DFT results

Task: estimate the r²SCAN result for Cd5ZnS2Te4 (space group P3m1).
Answer: harmonic mean of the directional hole effective masses 0.263 m₀

Task: estimate the OFR2 result for Cs1 Nb1 O3 (space group P4mm, #99) (remark: doubtful).
Answer: harmonic mean of the directional hole effective masses 1.637 m₀

Q: What does r²SCAN give for Ag2 Be1 Br4 (space group I-42m, #121)?
A: The harmonic mean of the directional hole effective masses is 0.991 m₀.

Task: estimate the PBEsol result for Mg1 O4 Sr1 (space group C2, #5).
Answer: harmonic mean of the directional hole effective masses 1.796 m₀, polycrystalline shear modulus in the Voigt-Reuss-Hill approximation 38.55 GPa, E_Hill 102.6 GPa, ν_VRH 0.330 and aggregate compressional wave velocity VP 6.151 km s⁻¹

Task: estimate the r²SCAN result for Ba2 Ca1 S1 Se3 Sn1 (space group Pm, #6) (remark: doubtful).
Answer: harmonic mean of the directional hole effective masses 0.495 m₀

Task: estimate the TASK result for Cd2 Hg2 S3 Se1 (space group Pmm2, #25).
Answer: harmonic mean of the directional hole effective masses 0.290 m₀

Q: What does HLE17 give for Fr2MoOCl5 (space group I4mm)?
A: The harmonic mean of the directional hole effective masses is 5.330 m₀ and the largest on-site spin moment is 0.974 μB.

Task: estimate the r²SCAN result for S4 Sn3 Sr1 (space group R-3m, #166).
Answer: harmonic mean of the directional hole effective masses 0.181 m₀

Q: What does r²SCAN give for Be4 O3 Se1 (space group P-43m, #215) (remark: doubtful)?
A: The harmonic mean of the directional hole effective masses is 0.752 m₀.

Q: What does r²SCAN give for Mg3BN3 (space group P4/mmm) (remark: doubtful)?
A: The harmonic mean of the directional hole effective masses is 1.045 m₀.

Q: What does r²SCAN give for Cd1 Ga4 P4 Se1 (space group R3m, #160)?
A: The harmonic mean of the directional hole effective masses is 0.256 m₀.

Task: estimate the PBEsol result for As1 Mg2 Na2 Sb1 (space group P4mm, #99).
Answer: harmonic mean of the directional hole effective masses 0.434 m₀, polycrystalline shear modulus in the Voigt-Reuss-Hill approximation 18.54 GPa, E_Hill 46.54 GPa, elastic stiffness c11 71.08 GPa and elastic stiffness c12 6.75 GPa

Q: What does r2SCAN+D3(BJ)-ATM give for Ba1 Li2 Na2 P2 (space group R-3m, #166)?
A: The harmonic mean of the directional hole effective masses is 0.545 m₀.

Q: What does LDA give for Al1 In1 Se4 Zn1 (space group I-4, #82)?
A: The harmonic mean of the directional hole effective masses is 0.275 m₀, the polycrystalline shear modulus in the Voigt-Reuss-Hill approximation is 23.40 GPa, the E_Hill is 59.27 GPa, the elastic stiffness c11 is 61.73 GPa, the elastic stiffness c12 is 28.85 GPa and the elastic stiffness c13 is 34.71 GPa.

Q: What does r2SCAN+rVV10 give for Pt1 S4 Sn1 (space group P3m1, #156) (superlattice period 1 + 1)?
A: The harmonic mean of the directional hole effective masses is 1.190 m₀.

Task: estimate the GAM result for HfZr3O8 (space group P2/m).
Answer: harmonic mean of the directional hole effective masses 2.148 m₀, polycrystalline shear modulus in the Voigt-Reuss-Hill approximation 96.15 GPa, E_Hill 246.9 GPa, ν_VRH 0.284 and aggregate compressional wave velocity VP 7.199 km s⁻¹

Q: What does mBJ give for P1 Pd1 Sc1 (space group F-43m, #216)?
A: The harmonic mean of the directional hole effective masses is 0.233 m₀.

Q: What does r2SCAN+rVV10 give for TlHSe (space group I4mm)?
A: The harmonic mean of the directional hole effective masses is 0.408 m₀.

Task: estimate the PBEsol result for Au2 Cl4 Zn1 (space group I-4, #82).
Answer: harmonic mean of the directional hole effective masses 1.482 m₀ and maximum zone-centre vibrational frequency of the computational cell 275.9 cm^-1

Q: What does HSE06 give for CuAlF6 (space group R-3) (remark: doubtful)?
A: The harmonic mean of the directional hole effective masses is 7.772 m₀.

Q: What does LAK give for Al2 As4 B1 Ga1 (space group Amm2, #38)?
A: The harmonic mean of the directional hole effective masses is 0.229 m₀.

Task: estimate the PBEsol result for Ga2 Li2 S3 Se1 (space group C2, #5).
Answer: harmonic mean of the directional hole effective masses 0.550 m₀, polycrystalline shear modulus in the Voigt-Reuss-Hill approximation 20.47 GPa, E_Hill 53.26 GPa, maximum zone-centre vibrational frequency of the computational cell 379.1 cm^-1, ν_VRH 0.301 and aggregate compressional wave velocity VP 4.648 km s⁻¹

Task: estimate the LDA result for Li1 N2 Ta1 (space group R-3m, #166) (remark: doubtful).
Answer: harmonic mean of the directional hole effective masses 0.780 m₀

Q: What does r²SCAN give for Ag1 Ga1 H1 P1 (space group P3m1, #156)?
A: The harmonic mean of the directional hole effective masses is 0.300 m₀.

Q: What does HSE06 give for Al4 In1 P1 Sb4 (space group Cm, #8) (remark: doubtful)?
A: The harmonic mean of the directional hole effective masses is 0.215 m₀.

Q: What does WC give for Ag3 Br4 Cs1 (space group Pm-3m, #221)?
A: The harmonic mean of the directional hole effective masses is 0.800 m₀.

Q: What does HISS give for Au2 Mn1 Se4 Zr1 (space group Fmm2, #42) (remark: doubtful)?
A: The harmonic mean of the directional hole effective masses is 0.866 m₀.

Task: estimate the r²SCAN result for Ba1 Se4 Sn2 Sr1 (space group P2/m, #10) (remark: doubtful).
Answer: harmonic mean of the directional hole effective masses 0.335 m₀

Task: estimate the r²SCAN result for Ca1 O6 Se1 Sn1 (space group P312, #149).
Answer: harmonic mean of the directional hole effective masses 3.959 m₀

Task: estimate the rSCAN result for Ga2 Se5 (space group I4/m, #87) (remark: doubtful).
Answer: harmonic mean of the directional hole effective masses 0.651 m₀

Q: What does r2SCAN+D3(BJ) give for K2ThBr6 (space group P-31m) (remark: doubtful)?
A: The harmonic mean of the directional hole effective masses is 2.435 m₀.

Task: estimate the r2SCAN+rVV10 result for Na3 Nb1 S2 Se2 (space group Fmm2, #42).
Answer: harmonic mean of the directional hole effective masses 0.745 m₀